Calculated properties

Crystal; Space group; Method; Valence-band separation E_v1 − E_v2 [eV]
C₂H₁₂Cl₆N₆Sn; C2/c; r2SCAN+rVV10; 0.00